Simulation summary

AgAlCr4Se8 (F-43m); r2SCAN and HSE06; elastic constant (C11) 107 GPa; elastic constant (C12) 60.4 GPa; elastic constant (C44) 36.8 GPa
CdAl4As4S (R3m); DFT-r2SCAN; elastic constant (C11) 131 GPa; elastic constant (C12) 45.7 GPa; elastic constant (C13) 39.0 GPa; elastic constant (C33) 145 GPa; elastic constant (C44) 32.0 GPa; elastic constant (C14) -11.3 GPa
Zn(OH)2 (P212121); DFT-r2SCAN; elastic constant (C11) 58.0 GPa; elastic constant (C12) 30.4 GPa; elastic constant (C13) 34.0 GPa; elastic constant (C22) 77.8 GPa; elastic constant (C23) 42.1 GPa; elastic constant (C33) 53.8 GPa
Fe2AsP3 (Pm); DFT-r2SCAN; elastic constant (C44) 106 GPa; elastic constant (C55) 196 GPa; elastic constant (C66) 194 GPa; elastic constant (C15) -2.3 GPa; elastic constant (C25) -1.8 GPa; elastic constant (C35) -7.8 GPa